Calculations on monoclinic Cs$_{2}$SrSn$_{2}$Se$_{2}$S$_{2}$ in C2/m with DFT (LDA) (remark: doubtful: it includes the strain energy of another functional's geometry) yield a heat of formation of -1.14 eV atom⁻¹.
With DFT (r2SCAN), we obtain for rhombohedral Be$_{2}$Zn$_{3}$S$_{2}$Te$_{3}$ in R3m a heat of formation of -0.61 eV atom⁻¹.
Calculations on cubic Zr-Pt-Pd-In compound ZrPtPdIn in F-43m with DFT (LDA) yield a heat of formation of -0.82 eV atom⁻¹.
Calculations on orthorhombic CsNO$_{2}$ in Imm2 with SevenNet-0 (machine-learned potential) yield a heat of formation of -1.02 eV atom⁻¹. Experimentally, CsNO2 (Pm-3m) has a formation enthalpy of -85 kcal/mol (298 K).